Computed values

With r2SCAN on r2SCAN+rVV10 geometries, we obtain for a surface Si atom (bonded to H and 2 Si, and to F of the adsorbate; 1.6 Å below the adsorbate-free surface's top heavy atom) beside reacted XeF2 (split into Xe (with no bond to the surface) and 2 × F (on Si)) on (2×1)-reconstructed Si(100) surface with one Si–NH2 and one Si–H per dimer, all Si–NH2 on the same side of the row (coverage 0.85 × 10¹⁴ cm⁻²) (remark: other products may be lower) a Bader charge of Si (ground state) of 1.31 e and a Bader charge of Si (with the core hole, counting its charge) of 0.51 e.

Calculations on H3O⁺-assisted hydrolysis of the Ge–N bond of GeF3-NH2 (a model cluster for the oxidized germanium nitride surface) in water (associative attack at 1 molar etchant, with 3 more water molecules included explicitly) with LC-ωPBE-D3(BJ)/SMD//B3LYP-D4 (remark: this method missed its lab check) yield a Gibbs energy of the fourth transition state relative to the separated reactants (Ge-N breaks and 2 H transfers, 25 °C) of 40.4 kJ/mol and a Gibbs energy of the product complex relative to the separated reactants (25 °C) of -60.7 kJ/mol.

With optB86b-vdW on r2SCAN geometries, we obtain for the Ge_{Ru} defect in RuSi (Pm-3m) (remark: not checked against measurements; may not be converged with the cell's size) a solution energy (against bulk Ge and bulk Ru) of 4.66 eV.

With r²SCAN, we obtain for vacancy-mediated chromium diffusion in ScAl (Pm-3m) (replacing aluminum, with an aluminum-site vacancy as its partner) (remark: this method missed its lab check; the whole cell distorts, so it may depend on the cell's size; an upper bound) an activation energy of diffusion at a fixed vacancy concentration of 2.84 eV.